PBEsol on HSE06 geometries predicts that an oxygen–yttrium divacancy in cubic yttrium oxide in Ia-3, #206 (charge 0, spin 1/2, on the Y site with 6 O at a mean 2.28 Å, about C1 symmetry, nucleus: Y with 6 O at 2.12 to 2.39 Å, 2.39 Å from the atom with the most spin) (remark: this charge is never the stable one; the isotropic part lacks core polarization) has an isotropic ⁸⁹Y hyperfine coupling a of 4.59 MHz and an axial ⁸⁹Y hyperfine coupling b (A∥ = a + 2b) of 0.15 MHz.